Calculated properties

compound & case & theory & remark & result \\
\hline
aqueous cleavage of the Si-O bond of Si(CH3)(OH)2-OSiH3 (a cluster model of a low-k organosilicate) by water (helped by F⁻) & 3 additional explicit H₂O, etchant at 1 mol L⁻¹, associative reaction path & ωB97M-V/SMD//B3LYP-D4 & this method missed its lab check & Gibbs energy of the intermediate relative to the separated reactants (adduct, 25 °C) 78.4 kJ/mol; Gibbs energy of the second transition state relative to the separated reactants (Si-O breaks and H transfer, 25 °C) 85.8 kJ/mol \\
aqueous cleavage of the Si-O bond of Si(CH3)2-O in the ring Si(CH3)2O(SiH2O)3 (a cluster model of a low-k organosilicate) by acid hydrolysis with H3O⁺ & 3 additional explicit H₂O, etchant at 1 mol L⁻¹, associative reaction path & LC-ωPBE-D3(BJ)/SMD//B3LYP-D4 & this method missed its lab check; a structure keeps a stray imaginary mode; probably too high, as the hydronium must stay beside the bond & Gibbs energy of the intermediate relative to the separated reactants (adduct, 25 °C) 101.3 kJ/mol \\